Simulation summary

[LDA] β-O₈P₂Pb₃, +1% biaxial strain in the (11-20) plane: calculated band-gap energy = 3.0 eV
[r²SCAN] CdS₂Sn (P4/mmm), +3% uniaxial strain along [100]: calculated band-gap energy = 0.0 eV
[HSE06@PBE] S₃SeSn₂ (Cm), at 1.5 GPa: calculated band-gap energy = 1.4 eV
[rev-vdW-DF2] rock-salt ZnO (Fm-3m): calculated band-gap energy = 0.8 eV [experiment: ZnO (hexagonal): band gap 3.3 eV (4 K, direct)]
[RPBE] M-type LuTaO4 (C2/c): calculated band-gap energy = 4.1 eV
[SCAN] Mg₂O₃Zn (P6̄m2): calculated band-gap energy = 2.4 eV
[SCAN] SnSiO4 (Cmmm), -3% biaxial strain in the (001) plane: calculated band-gap energy = 3.5 eV
[HSE] Pb₃S₅Sn₂ (C2/m), +1.12% shear strain between [100] and [010]: calculated band-gap energy = 0.4 eV
[HSE] Ge₃Si₄Sn (Pm), +1% biaxial strain in the (001) plane (remark: doubtful: the step to a band edge, which was taken from another method's bands, may not hold here): calculated band-gap energy = 0.7 eV
[HSE06@PBE] tungsten(IV) selenide (WSe₂), atomically thin sheet, +1% biaxial strain in its plane: calculated band-gap energy = 1.9 eV
[HSE] barium sulphide (BaS) (P6₃/mmc), started as NiAs type: calculated band-gap energy = 3.2 eV [experiment: BaS (Fm-3m): band gap 4.0 eV]
[r²SCAN] BiLiMoO₆ (Imma): calculated band-gap energy = 1.8 eV
[GGA-PBEsol] AuBr₂ClCs (Cm), +1% biaxial strain in the (100) plane: calculated band-gap energy = 0.4 eV
[HSE06@PBE] Ba5Cl2Br8 (P4/n): calculated band-gap energy = 5.5 eV
[GW (G₀W₀@PBE)] Ti2Pt2AlP (R3m): calculated band-gap energy = 0.9 eV
[LAK] double perovskite La₂MgO₆Ti, at 12 GPa: calculated band-gap energy = 3.9 eV
[r²SCAN] MgO₄Sn₂Zn (Pmmm), on the lattice of MgCd2ZnO4: calculated band-gap energy = 0.0 eV
[HSE06@PBE] 3R-tungsten disulphide (R3m), -1.5% biaxial strain in the (0001) plane: calculated band-gap energy = 1.4 eV [experiment: unstrained WS2 (3R, R3m): optical gap 2.07 eV]
[HSE] GaN₂Y (P3m1), on the lattice of InGaN2: calculated band-gap energy = 2.3 eV
[SCAN] Al₄Ni₃Pt (Pm), +3% uniaxial strain along [010]: calculated band-gap energy = 0.0 eV
[HSE06@PBE] GeHfO₆Si (P2): calculated band-gap energy = 6.1 eV
[HSE06@PBE] AlLuO₃ (C2/m): calculated band-gap energy = 4.7 eV
[HSE06@PBE] MgO₂Zn (Cm): calculated band-gap energy = 3.9 eV [experiment: Mg0.5Zn0.5O (alloy): band gap 4.5 eV (film)]
[GGA-PBE] Gd2YO2 (I4/mmm): calculated band-gap energy = 0.0 eV
[optB88-vdW] Bi₄P₂SeTe₅ (P3m1), +2% biaxial strain in the (10-10) plane: calculated band-gap energy = 0.0 eV
[HSE] GeO₄Si (P2₁): calculated band-gap energy = 5.7 eV
[PBE0@PBE] GeO₄Sn (Pmn2₁), +1% uniaxial strain along [100]: calculated band-gap energy = 3.4 eV
[r²SCAN+D3(BJ)] SeTeW (P6̄m2), +1.5% biaxial strain in the (0001) plane, other dimensions held: calculated band-gap energy = 0.4 eV
[GGA-PBE] Li₂Pb (Fm3̄m): calculated band-gap energy = 0.0 eV
[WC] caesium bismuthide (Cs₃Bi) (Fm3̄m): calculated band-gap energy = 0.2 eV [experiment: band gap 0.55 eV (β)]
[SCAN] HfNbSi₄Zr₂ (Pm): calculated band-gap energy = 0.0 eV
[r²SCAN] AsKPb (P4₂/mmc): calculated band-gap energy = 0.0 eV